Calculated properties

Task: estimate the r²SCAN result for BaCd (space group Pmma, orthorhombic).
Answer: elastic Debye temperature 154.8 K

Task: estimate the PET-OMat-S (machine-learned potential) result for the Nb_Hf defect in C2Hf3Zr (space group R-3m, rhombohedral) (1/12 substitution).
Answer: substitution energy 0.40 eV

Q: What does r2SCAN-L give for the Fe_Ru defect in BCaGe2Ru2 (space group P4/mmm, tetragonal) (1/8 substitution)?
A: The density of states within about 0.4 eV of the Fermi level is 0.400 states/eV per atom.

Task: estimate the HSE result for a Pb5STe4(11-20) slab (space group R-3m, rhombohedral) (6.7 Å thick).
Answer: electron affinity 4.17 eV

Q: What does LDA give for CaTiIr2Ge (space group I-4m2) (remark: doubtful: it includes the strain energy of another functional's geometry)?
A: The formation energy is -0.68 eV/atom.

Q: What does PBE0 give for HgSe2Zn (space group Cm, monoclinic)?
A: The energy of mixing from ZnSe and HgSe in the P63mc structure is 18.08 meV/atom.

Task: estimate the HSE06+D3(BJ) result for a two-dimensional structure of HfSTe (space group P2/m, monoclinic) (1-layer-thick film) (remark: doubtful).
Answer: work function 4.92 eV

Task: estimate the HISS result for the Bi_Sb defect in AsK2Pb2Sb (space group P3m1, trigonal) (1/4 substitution).
Answer: theoretical widest gap near the Fermi level 0.650 eV and theoretical gap between filled and empty levels 0.650 eV

Q: What does r2SCAN+rVV10+SOC give for the neutral Sc_Pd defect in Pd2ScTi (space group P4/mmm, tetragonal) (32-atom cell, chemical potentials of the pure elements) (remark: doubtful: it includes the strain energy of another functional's geometry)?
A: The formation energy is 2.04 eV.

Task: estimate the r2SCAN+D3(BJ) result for As5P3 (space group P1, triclinic).
Answer: formation energy 0.04 eV/atom

Q: What does LDA give for a neutral Ba vacancy in BaRh2P2 (space group I4/mmm) (25-atom cell, from the pure elements)?
A: The formation energy is 3.15 eV.

Task: estimate the r2SCAN+D3(BJ) result for a two-dimensional structure of HfS2Te2Zr (space group C2/m, monoclinic) (1-layer-thick film).
Answer: density of states within about 0.2 eV of the Fermi level 0.107 states/eV per atom